1. Ir atom dissolved interstitially in amorphous Zn2SiO4, net charge 0, mean of per-cell minimum-energy sites: PBEsol on r2SCAN geometries (remark: not checked against measurements; a learned potential made the glass; charge or spin leaves the guest in some cells; this method may prefer other sites) solution energy (against bulk Ir) 3.16 eV, solution energy (against a free Ir atom) -5.22 eV
2. TiAl3 [I4/mmm], S trapped at a vacancy of Al, the lowest of the inequivalent Al sites, S next to 4 Ti and 8 Al, including the vacancy's formation, S taken from S2 gas, removed Al referred to the pure element: RPBE on rescaled r2SCAN geometries (remark: not checked against measurements) solution energy (without zero-point energy) -0.35 eV, solution energy (with zero-point energy from r2SCAN) -0.33 eV
3. rhodium aluminide (RhAl) [Pm-3m], Br_i, most favorable position, Br surrounded by 2 Al and 4 Rh atoms, supplied by HBr decomposition with H2 evolution: DFT (r2SCAN) (remark: not checked against measurements; the small cell strains the interstitial, raising its energy) solution energy (without zero-point energy) 10.01 eV, solution energy (with zero-point energy) 10.03 eV
4. Ti3SiC2 [P63/mmc], Fe on Si's site: PBEsol on r2SCAN geometries (remark: not checked against measurements) solution energy (against bulk Fe and bulk Si) 1.86 eV
5. Zr atom dissolved interstitially in amorphous TiSi, geometry-optimized from the largest cavities, site average: PBEsol on r2SCAN geometries (remark: not checked against measurements; a learned potential made the glass) solution energy (against bulk Zr) -0.42 eV
6. platinum dialuminide (PtAl2) [Fm-3m], Ir_Al, Δμ_i ≤ 0 and vacancy E_f ≥ 0 as the only bounds on the rich limits, no limits from other compounds: PBEsol on r2SCAN geometries (remark: not checked against measurements) solution energy (Pt-rich, Ir from bulk Ir) 0.49 eV, solution energy (Al-rich, Ir from bulk Ir) 1.79 eV
7. vitreous GeSe2, one He atom, most favorable site in one cell, center to nearest glass atom 3.69 Å before insertion, shortest contact after insertion 3.70 Å for He–Se: rev-vdW-DF2 on r2SCAN+rVV10 geometries (remark: not checked against measurements; a learned potential made the glass) solution energy (from the free gas, negative if bound) -0.05 eV
8. titanium disilicide (TiSi2) [Fddd], Ar_i, Ar replaces Si and the displaced Si goes off-lattice (lowest-energy site), 5 Ti/10 Si neighbours, vs. Ar gas: r2SCAN+rVV10 on rescaled r2SCAN geometries (remark: not checked against measurements; the small cell strains the interstitial, raising its energy) solution energy (without zero-point energy) 8.36 eV, solution energy (with zero-point energy from r2SCAN) 8.40 eV
9. vitreous Hf2Si2O5N2, one H2O molecule, most favorable site in one cell, center to nearest glass atom 2.17 Å before insertion, shortest contact after insertion 1.76 Å for H–O: r2SCAN on r2SCAN+rVV10 geometries (remark: not checked against measurements; a learned potential made the glass; for the intact gas, which may also react with the glass) solution energy (from the free gas, negative if bound) -0.64 eV
10. zirconium nitride (ZrN) [Fm-3m], Cd_Zr, Δμ_i ≤ 0 and vacancy E_f ≥ 0 as the only bounds on the rich limits, no limits from other compounds: RPBE on r2SCAN geometries (remark: not checked against measurements) solution energy (Zr-rich, Cd from bulk Cd) 4.19 eV, solution energy (N-rich, Cd from bulk Cd) 2.22 eV
11. an extra Zn atom in amorphous Na2Si2O5, charge +1, Fermi level at mid-gap, mean over cells' lowest sites: DD-PBE0 on r2SCAN geometries (remark: not checked against measurements; a learned potential made the glass) solution energy (against a free Zn atom) -0.97 eV
12. titanium monosilicide (TiSi) [Pnma], Cr_Si, Δμ_i ≤ 0 and vacancy E_f ≥ 0 as the only bounds on the rich limits, no limits from other compounds: optB86b-vdW on r2SCAN geometries (remark: not checked against measurements) solution energy (Ti-rich, Cr from bulk Cr) 0.84 eV, solution energy (Si-rich, Cr from bulk Cr) 2.39 eV
13. trimolybdenum silicide (Mo3Si) [Pm-3n], Cl trapped at a vacancy of Mo, Cl coordinated by 6 Mo and 3 Si, vacancy formation energy included, Cl referenced to Cl2 gas and removed Mo to elemental Mo: PBEsol on rescaled r2SCAN geometries (remark: not checked against measurements) solution energy (without zero-point energy) 3.61 eV, solution energy (with zero-point energy from r2SCAN) 3.64 eV
14. molybdenum mononitride (MoN) [Pnma], B trapped at a vacancy of Mo, B adjacent to 3 N, counting the cost of creating the vacancy, α-rhombohedral boron as B source, pure Mo as sink for the removed atom: PBEsol on rescaled r2SCAN geometries (remark: not checked against measurements; the defect's cell may have distorted, which slightly raises its energy) solution energy (without zero-point energy) 1.95 eV
15. tungsten (W) [Pm-3n], Li_i: DFT (r2SCAN) (remark: not checked against measurements) solution energy (against bulk Li) 5.42 eV
16. Rh atom dissolved interstitially in amorphous Zn2SiO4, q = +2, E_F = E_g/2 above the VBM, average of the lowest-energy sites of all cells: PBEsol on r2SCAN geometries (remark: not checked against measurements; a learned potential made the glass) solution energy (against bulk Rh) 2.20 eV, solution energy (against a free Rh atom) -4.48 eV